Simulation summary

At the PBEsol, of the electrons alone, at long wavelengths level, BiSbS3 (P21/m) shows a refractive index of 3.693 and a birefringence of 0.467.
At the r2SCAN, of the electrons alone, at long wavelengths level, tetragonal Nb2BaK2O7 (#139) shows a refractive index of 2.070 and a birefringence of 0.193.
At the r2SCAN, of the electrons alone, at long wavelengths level, zircon-type YAsO4 (I41/amd) shows a refractive index of 1.828 and a birefringence of 0.117.
According to r2SCAN, of the electrons alone, at long wavelengths, monoclinic ZrCu2Li2S4 (#12) has a refractive index of 2.861 and a birefringence of 0.630.
According to r2SCAN, of the electrons alone, at long wavelengths, LaGeTaO6 (P312) has a refractive index of 2.013 and a birefringence of 0.121.
According to r2SCAN, of the electrons alone, at long wavelengths, Ca3In2N4 (C2/c) has a refractive index of 2.543 and a birefringence of 0.124.
According to r2SCAN, of the electrons alone, at long wavelengths, monoclinic Ta2Sr3O8 (#6) has a refractive index of 1.924 and a birefringence of 0.133.
According to r2SCAN, of the electrons alone, at long wavelengths, cubic Na3Al3B4O12 (#220) has a refractive index of 1.519 and a birefringence of 0.000.
According to r2SCAN, of the electrons alone, at long wavelengths, BaZn(BO3)F (P-6) has a refractive index of 1.703 and a birefringence of 0.045.
At the r2SCAN, of the electrons alone, at long wavelengths level, monoclinic SrTeO3 (#11) shows a refractive index of 1.984 and a birefringence of 0.290.
According to r2SCAN, of the electrons alone, at long wavelengths, ScAlCO (R-3m) has a refractive index of 2.798 and a birefringence of 0.295.
At the r2SCAN, of the electrons alone, at long wavelengths level, monoclinic ZrLi2F6 (#15) shows a refractive index of 1.521 and a birefringence of 0.035.
At the r2SCAN, of the electrons alone, at long wavelengths level, cubic ZnRa2F6 (#225) shows a refractive index of 1.590 and a birefringence of 0.000.
According to r2SCAN, of the electrons alone, orthorhombic ordered K0.5Na0.5AuTe (#72) has a refractive index of 2.386.
At the r2SCAN, of the electrons alone, at long wavelengths level, monoclinic MgCaLiSiN3 (#12) shows a refractive index of 2.106 and a birefringence of 0.066.
At the r2SCAN, of the electrons alone, at long wavelengths level, Rb2LiGaF6 (P4/mmm) shows a refractive index of 1.472 and a birefringence of 0.000.